DFT results

Pd$_{6}$Ag$_{5}$As (#71); r2SCAN; electrons per atom (filled shells, As 4p): 3.3; band centre from the Fermi level (filled shells, As 4p): -5.07 eV